DFT results

We ran PET-MAD corrected by r2SCAN+rVV10, by classical dynamics on BaAg2S2 (P-3m1, No. 164) (element: Ag, temperature: 600, vacancies: 0) (remark: an upper limit) and found that its log Ag tracer diffusivity (or upper bound) in the defect-free crystal at 600 K is -6.27 log₁₀ of cm²/s and its log₁₀ Ag-ion conductivity (or upper bound) of the defect-free crystal at 600 K from MD with a DFT-corrected potential is -1.26 S/cm.